| formula | case | theory | remark | 0/-1 CTL relative to the GaN VBM [eV] | E<sub>c</sub> − E(0/-1), GaN [eV] | thermodynamic charge-state transition energy (0/-1) measured from the valence band top of amorphous SiO<sub>2</sub> [eV] | trap depth below the conduction band of amorphous SiO<sub>2</sub>, 0/-1 transition [eV] | -1/-2 CTL relative to the GaN VBM [eV] | E<sub>c</sub> − E(-1/-2), GaN [eV] |
|---|---|---|---|---|---|---|---|---|---|
| interstitial O near the interface of SiO<sub>2</sub> on the polar faces of GaN | 0.8 Å into the amorphous SiO2 from interface 1, the Ga face, (0001), of GaN against SiO2, bonded to 2 Ga + 1 Si at charge +1, bonded to 1 Ga + 1 Si at charge -2 | HSE06 | one site in one model; a metastable level; the defect moves or rebonds away from this site; this method missed its lab check | 2.19 | 1.02 | 3.23 | 4.24 | 1.92 | 1.29 |